Calculated properties

According to r2SCAN meta-GGA, C on an interstitial site at the deformation-type I2 stacking fault on (0001) in Zr in P6_3/mmc, #194 has a distance from C to its nearest atom (on the lowest site in the fault) of 2.258 Å, a distance from C to its nearest atom (far from the fault) of 2.267 Å and a relaxation volume (far from the fault) of 7.5 Å³. According to r2SCAN meta-GGA, the Σ39 (752)[-111] symmetric tilt grain boundary in bcc Ta (remark: not checked against measurements) has a work of separation to the crystal's plain, relaxed faces of 4.27 J/m² and a work of cleaving the perfect crystal on the boundary's planes of 5.62 J/m². According to transition-state theory on r2SCAN+rVV10, the reaction GeCl4(g) → GeCl3* + Cl* (dissociative adsorption) at two neighbouring rebonded atoms at a step's foot (bare Si and bare Si) on stepped Si(001)-(2×1) with rebonded SB steps, H-terminated except at the reaction site (slab model with a 4.73 nm² lateral cell) (remark: this method missed its lab check on barriers; a lower path may exist) has a log10 of the rate constant of crossing the barrier in s⁻¹ (from the adsorbed state, 800 °C) of 11.8 and a log10 of the rate constant of crossing the barrier in s⁻¹ (from the adsorbed state, 1000 °C) of 11.9. At the ωB97M-V/SMD//B3LYP-D4 with 12 explicit outer waters level, the aqueous equilibrium [Ge(OH)5]⁻ + H4SiO4 ⇌ [Ge(H3SiO4)(OH)4]⁻ + H2O (ligand, in any protonation state: silicate) (remark: not checked against measurements, and ωB97M-V/SMD's mean absolute error on binding constants is 1.8 log units) shows a log10 of the equilibrium constant at 25 °C of 1.6 and a standard Gibbs energy of reaction at 25 °C of -9.4 kJ/mol. At the r2SCAN with HSE06 band edges level, a Mg_i center in hexagonal GeO2 (dopant-favourable growth limit, μ_Mg − μ_Mg(elemental) = -3.84 eV) (remark: a lower state may be missing; not checked against measurements) shows a formation energy with Fermi level at valence band top (charge +2) of -5.45 eV, a formation energy with Fermi level at valence band top (charge 0) of 2.48 eV and a formation energy with Fermi level in mid gap of 0.04 eV. At the HSE06 on r2SCAN geometries level, a Ga atom (bonded to 6 O; to 5 O without the defect; 3.92 Å from the defect) at interstitial H (charge -1; as H on metal; nearest metals Ga at 1.7 Å, Zn at 1.7 Å, Ga at 3.0 Å, In at 3.3 Å and Ga at 3.4 Å) in amorphous InGaZnO4 (remark: such values missed their lab check; a learned potential made the glass; the structure isn't a minimum in HSE06; usually not the lowest form at this charge) shows a quadrupole coupling C_Q of ⁷¹Ga of -18.3 MHz. At the binary-encounter-Bethe (BEB) theory on Hartree-Fock orbitals with an ωB97M-V threshold level, gaseous Mo(EtCp)(CO)(NO) (name: carbonyl(ethylcyclopentadienyl)(nitrosyl)molybdenum) (remark: not checked against measurements; its ionization threshold is unsure; Hartree-Fock's electronic state may differ from DFT's) shows an electron-impact ionization rate coefficient (Maxwellian electrons, kT = 2 eV) of 1.4e-15 m³/s, an electron-impact ionization rate coefficient (Maxwellian electrons, kT = 3 eV) of 7.7e-15 m³/s, an electron-impact ionization rate coefficient (Maxwellian electrons, kT = 5 eV) of 4e-14 m³/s and an electron-impact ionization rate coefficient (Maxwellian electrons, kT = 10 eV) of 1.8e-13 m³/s. At the HSE06-D3(BJ)//r2SCAN+rVV10 level, the etch step (*O)3SiF + HF(g) + H2O(g) → (*O)2SiF2 + *OH + H2O(g) (HF breaking the Si-O back bond, with H2O as the proton's relay) on α-quartz SiO2(10-10) with 7.6 vicinal silanols per nm² (periodic surface cell, 1.31 nm² in area) (remark: r2SCAN+rVV10 missed its lab check on barriers; a higher saddle may lie on the way; a lower path may exist; the reference surface relaxed to a lower form) shows an activation barrier (from the adsorbed state) of 1.90 eV, a transition-state energy (relative to the separated reactants) of 0.54 eV and a reverse barrier (from the adsorbed products) of 0.79 eV.